Formula; Space group; Theory; Result
Y4CTe2; C2/m; r2SCAN+rVV10; "avg. Bader vol. (Y) 18.7 Å3; avg. Bader vol. (C) 20.4 Å3; avg. Bader vol. (Te) 39.2 Å3"
rubidium calcium uranium selenide Rb3Ca2USe6; C2/m; r2SCAN+rVV10; "electron effective mass along b 3.8 mₑ; m_e* along a 8.4 mₑ; electron effective mass perpendicular to the ab plane 22 mₑ"
intermetallic Ir2ZrIn; Pmmm; DFT (r2SCAN); average interband contribution to Im(ε) in the 800–2500 nm range 14
scandium platinum sulfide Sc2PtS; Cmcm; DFT (r2SCAN); mean atomic volume 18.5 Å³/atom